Computed values

K4BiH [Cmcm] | r²SCAN shifted to the HSE06 gap with spin–orbit coupling | calculated offset of the absorption onset above the band gap 0.04 eV | direct absorption edge (α = 10 μm⁻¹) 1.45 eV | α$_{direct}$ at λ = 589 nm 28 per μm | ideal PCE at 0.5 μm absorber thickness (direct transitions only) 32.1 %
Bi2Te3 [Fmm2] | HSE06 | calculated E$_{g}$^dir 0.79 eV | calculated SOC-corrected band gap 0.17 eV | calculated minimum vertical band gap in the presence of SOC 0.19 eV [measured: Bi2Te3 (R-3m): smallest direct gap = 0.18 eV; Bi2Te3 (tellurobismuthite, R-3m): band gap = 0.15 eV]
YZrGa [P4/nmm] | r2SCAN | avg. Bader charge (Y) 1.54 e | avg. Bader charge (Zr) 0.50 e | avg. Bader charge (Ga) -2.04 e
Ba2SrTaO6 [C2/m] | r2SCAN | DOS(E$_{F}$) (with SOC) 0.64 per eV per atom
BaNiRh$_{2}$ [R$\bar{3}$m] | r2SCAN | reflectivity at 450 nm 57 % | reflectivity at 550 nm 61 % | reflectivity at 633 nm 64 % | reflectivity at 650 nm 64 %
BaPdP [P213] | r2SCAN | minimum palladium–phosphorus bond distance d$_{min}$ 2.38 angstrom | minimum barium–phosphorus bond distance d$_{min}$ 3.19 angstrom
BiPPd$_{3}$ [Imma] | r2SCAN | enthalpy of formation -0.3 eV atom⁻¹
Sr2CuRuO6 [C2/m] | r2SCAN | enthalpy of formation -1.9 eV atom⁻¹
MnSbTe$_{3}$ [Pnma] | r²SCAN+rVV10 | magnitude of the Sb quadrupole coupling constant 149 MHz | highest zero-field quadrupole resonance frequency of the Sb nuclei 43.5 MHz
Mn$_{2}$O$_{6}$Sr [P$\bar{3}$1m] | r²SCAN+U | interband ε$_{2}$ at 0.5 eV 18 | interband ε$_{2}$ at 0.75 eV 6.7 | interband ε$_{2}$ at 1 eV 4.1 | interband ε$_{2}$ at 1.25 eV 3.8 | interband ε$_{2}$ at 1.5 eV 3.7 | interband ε$_{2}$ at 2 eV 0.99
MnSc2TiO6 [P21/c] | r²SCAN+U | electron band mass 4.00 m_0
FeIrO$_{7}$Y$_{2}$ [Imma] | r²SCAN+U | total magnetic moment per atom 0.3 μ_B/atom
PSi$_{2}$Zr$_{6}$ [P$\bar{6}$2m] | r2SCAN | bulk modulus B$_{0}$ 137 GPa
EuHgS$_{4}$Sn [Ama2] | r²SCAN+rVV10 | abs(m$_{spin}$) on Eu (SOC) 6.77 μ_B
K$_{3}$NaSe$_{8}$Sn$_{3}$ [P4/nbm] | r²SCAN+rVV10 | splitting of the top two valence bands 0.00 eV
Fe4Au [I4/m] | r2SCAN | reflectivity at 450 nm 53 % | reflectivity at 550 nm 55 % | reflectivity at 633 nm 61 % | reflectivity at 650 nm 62 %
NbTaZn [Cmmm] | r2SCAN | minimum tantalum–zinc bond distance d$_{min}$ 2.75 angstrom | minimum niobium–zinc bond distance d$_{min}$ 2.81 angstrom | shortest Ta–Ta distance 2.81 angstrom
La$_{4}$O$_{7}$Se$_{3}$Si$_{2}$ [I4$_{1}$/amd] | r2SCAN | rigidity modulus 47.0 GPa | elastic modulus (E) 123 GPa | Poisson ratio 0.31 | volumetric mass density 5.71 g cm⁻³ | incompressibility K 105 GPa | universal anisotropy 0.21 [measured: density = 5.753 g/cm³ (tetragonal, calculated from X-ray cell)]
AgO$_{4}$STl [P6$_{3}$] | r2SCAN | DOS effective mass m$_{d}$* of the conduction band 2.0 m_0 | effective DOS N$_{c}$ (T = 300 K) 7.2e+19 cm^-3 | energy difference between the first and second conduction bands 0.83 eV | effective mass of a hole (m*$_{h}$) 3.9 m_0 | effective hole mass for density of states calculations 14 m_0 | effective valence band density of states (300 K) 1.4e+21 cm^-3
Mn$_{4}$NbW [P$\bar{3}$m1] | r2SCAN | intraband plasma frequency 1.53 eV | Fermi-surface rms average of v$_{F}$ 1.31 ×10⁵ m/s | ρ$_{0}$ × λ 29.9 ×10⁻¹⁶ Ω m² | minimum plasma energy ħω_p 1.29 eV | ω$_{p}$,max 1.93 eV | product of resistivity and electron mean free path along the most favourable axis 20.6 ×10⁻¹⁶ Ω m²
AlCuGaNi [F$\bar{4}$3m] | r2SCAN (remark: metallic, and in good metals electrons carry most of the heat) | electronic contribution to the thermal conductivity at 300 K (Wiedemann–Franz law) 110 W/m-K | ratio of bulk modulus to shear modulus 2.98 | longitudinal acoustic velocity 5.55 km s⁻¹ | sound velocity v$_{T}$ (shear mode) 2.67 km s⁻¹ | average sound speed v$_{avg}$ 3.00 km s⁻¹ | Debye temperature T$_{D}$ 387 K | glass limit of κ$_{lat}$ 1.1 W/m-K
HO$_{8}$Se$_{2}$Tl$_{3}$ [C2/m] | r2SCAN | effective mass of electrons at an angle of 8° to [101] 0.84 m_0 | electron effective mass along [010] 1.4 m_0 | effective mass of electrons at an angle of 7° to [10$\bar{1}$] 3.1 m_0
BiLaMn$_{2}$O$_{6}$ [Pmc2$_{1}$] | r²SCAN+U shifted to the HSE06 gap | refractive index n along [100] at λ = 589 nm 2.64 | RI at 589 nm (along b) 2.90 | c-axis refractive index at 589 nm 2.78
Mn2Se3 [R-3m] | r²SCAN+rVV10 | magnetic polarization J 0.90 T | electron spin polarisation at ε$_{F}$ 100 %